Computed values

1. gas-phase dissociative ionization e⁻ + AlMeI2 → AlI2⁺ + CH3 + 2 e⁻: r²SCAN-D4//ωB97X-D3(BJ) (remark: not checked against measurements) thermodynamic threshold (T = 0 K) 10.42 eV
2. electron-impact ion-pair formation from gas-phase BiH2 giving BiH⁺ and H⁻: CCSD(T)//ωB97X-D3(BJ) (remark: not checked against measurements) thermodynamic threshold (T = 0 K) 9.40 eV
3. gas-phase dissociative ionization e⁻ + c-C4H7F → C4H6F (SMILES F[C]1CCC1) + H⁺ + 2 e⁻, parent molecule: fluorocyclobutane: B2GP-PLYP-D3(BJ)//ωB97X-D3(BJ) (remark: this method's mean absolute error is over its lab check's limit) thermodynamic threshold (T = 0 K) 17.71 eV
4. gas-phase dissociative ionization e⁻ + MoCl2(NCMe)2 → MoCl(NCMe)2⁺ + Cl + 2 e⁻, NCMe: acetonitrile: ωB97M-V//ωB97X-D3(BJ) (remark: not checked against measurements) thermodynamic threshold (T = 0 K) 9.66 eV
5. gas-phase dissociative ionization e⁻ + GePhCl3 → GeCl3⁺ + Ph + 2 e⁻: ωB97M-V//ωB97X-D3(BJ) (remark: not checked against measurements) thermodynamic threshold (T = 0 K) 12.22 eV
6. gas-phase dissociative ionization e⁻ + GeCl3(NHtBu) → GeCl2(NHtBu)⁺ + Cl + 2 e⁻: ωB97M-V//ωB97X-D3(BJ) (remark: not checked against measurements) thermodynamic threshold (T = 0 K) 11.15 eV
7. gas-phase dissociative ionization e⁻ + Sb(vinyl) → Sb⁺ + C2H3 + 2 e⁻: CCSD(T)//ωB97X-D3(BJ) (remark: not checked against measurements; an atom's spin-orbit lowering may be too small) thermodynamic threshold (T = 0 K) 11.08 eV
8. the gas-phase ion-pair formation e⁻ + C2F5CH=CH2 → CH2CHCF2⁺ + CF3⁻ + e⁻, parent molecule: 3,3,4,4,4-pentafluoro-1-butene: r²SCAN-D4//ωB97X-D3(BJ) (remark: not checked against measurements) thermodynamic threshold (T = 0 K) 9.42 eV
9. gas-phase ion-pair formation e⁻ + BEt2Cl → BEtCl⁺ + C2H5⁻ + e⁻: CCSD(T)//ωB97X-D3(BJ) (remark: not checked against measurements) thermodynamic threshold (T = 0 K) 11.15 eV
10. gas-phase dissociative ionization e⁻ + InMe(OEt) → InMe⁺ + OEt + 2 e⁻: r²SCAN-D4//ωB97X-D3(BJ) (remark: not checked against measurements; a structure keeps a stray imaginary mode) thermodynamic threshold (T = 0 K) 9.13 eV
11. reaction TeHI(g) + e⁻ → TeI⁺(g) + H(g) + 2e⁻: CCSD(T)//ωB97X-D3(BJ) (remark: not checked against measurements) thermodynamic threshold (T = 0 K) 10.90 eV
12. the gas-phase dissociative electron attachment e⁻ + CoO(OH) → CoO⁻ + OH: PBE0-D3(BJ)//ωB97X-D3(BJ) (remark: not checked against measurements; a ground state's spin is unsure) thermodynamic threshold (T = 0 K) 2.36 eV